Computed values

According to r2SCAN, a (110)-oriented surface of tetragonal CoCu3Al (space group I4mm) (5.6 Å film) has a net magnetization of 0.4 μB per atom.

At the HISS level, the (110) surface of CuV2O6 (space group P-1) (9.6 Å film) shows a net magnetization of 0.1 μB per atom.

According to PBEsol, the (11-20) surface of beta-USi2 (space group P6/mmm) (8.0 Å film) has a net magnetization of 0.6 μB per atom.

According to PBEsol, a (110)-oriented surface of L10 NiFe (space group P4/mmm) (3.5 Å film) has a net magnetization of 1.8 μB per atom.